w-AlN was studied in HSE06 with spin-orbit coupling where it matters, over all directions, where its electron effective mass equals 0.31 m₀.
Within HSE06 with spin-orbit coupling where it matters, over all directions, MgZnS2 (Pna21) is found to have an electron effective mass of 0.25 m₀.
Be2Si2AsP3 (C2) was studied in HSE06 with spin-orbit coupling where it matters, over all directions, where its electron effective mass equals 0.38 m₀.
AlGeTe3 (R-3) (carriers: electrons) was studied in HSE06 with spin-orbit coupling where it matters, over all directions, where its electron effective mass equals 0.33 m₀.
Be2Ge2AsP3 (C2) was studied in HSE06 with spin-orbit coupling where it matters, over all directions, where its electron effective mass equals 0.42 m₀.
Ruddlesden-Popper Ba2SnO4 was studied in HSE06 with spin-orbit coupling where it matters, over all directions, where its electron effective mass equals 0.39 m₀.
Within HSE06 with spin-orbit coupling where it matters, over all directions, hexagonal InGaO3 is found to have an electron effective mass of 0.24 m₀.
α-Mg2SiO4 was studied in HSE06 with spin-orbit coupling where it matters, over all directions, where its electron effective mass equals 0.43 m₀.